First-principles data

K2NaGaAs2 (Ibam, no. 72)
functional: r²SCAN
mass density: 3.25 g cm⁻³
cohesive energy: 2.54 eV atom⁻¹
experiment: density = 3.25 g/cm³ (X-ray density)

LaRhZn2 (Pnma, no. 62), no spin
functional: r²SCAN
K_0: 86 GPa

Hf3Pd4Sn4 (P-43m, no. 215)
functional: r²SCAN
volume: 22.9 Å³ per atom

Li4ScRhSn2 (R3m, no. 160)
functional: r²SCAN
magnetic moment: 0.00 Bohr magnetons per atom